monolayer MoS2, with one top S in 16 missing, etch step CCl4(g) → CCl3 (near the surface, with no covalent bond to it) + Cl (on 3 Mo) (CCl4 breaking its C-Cl bond), in-plane supercell area: 1.40 nm2 / RPBE//r2SCAN+rVV10 (remark: not checked against measurements; the path was followed in a higher electronic state) / ΔE from the separated reactants to the product 0.59 eV
a-Si3N4 with an areal density of 4.3 per nm² for NH2 and 4.3 per nm² for NH, trichloro(cyclopentadienyl)hafnium adsorbed on a full inhibitor layer of acetic acid (bound by AcOH + NH2* → C2H3O2* + NH3; 4.3 per nm²), 1.16 nm² periodic slab model / transition-state theory on ωB97M-V//r2SCAN+rVV10 (remark: not checked against measurements; one patch of a glass that a learned potential made; the slab has a lower form; with estimated vibrations) / molecular desorption activation energy from the local Arrhenius slope at 250 °C 1.24 eV / decadic logarithm of the molecular desorption rate constant in s⁻¹ at 150 °C 5.9 / decadic logarithm of the molecular desorption rate constant in s⁻¹ at 250 °C 8.8 / decadic logarithm of the molecular desorption rate constant in s⁻¹ at 350 °C 10.7
Rh(111) (clean surface), surface Rh atom (bonded to 9 Rh, and to 2 C of the adsorbate; 0.2 Å above the adsorbate-free surface's top heavy atom) beside intact adsorbed acetylacetone (enol), surface coverage 1.01 nm⁻² / r2SCAN on r2SCAN+rVV10 geometries / initial-state Bader charge of Rh (no core hole) 0.05 e / Bader charge on Rh in the core-hole state, including the charge of the hole -0.07 e
an O vacancy with added N near the interface of amorphous Al2O3 on amorphous InGaZn4O7, 0.2 Å into the amorphous Al2O3 from interface 1 / r²SCAN (remark: one site in one model; a nearby site is lower; a lower state of another sort isn't counted; not checked against measurements) / energy released on binding a free N atom, with the defect in charge state +1 both before and after 3.91 eV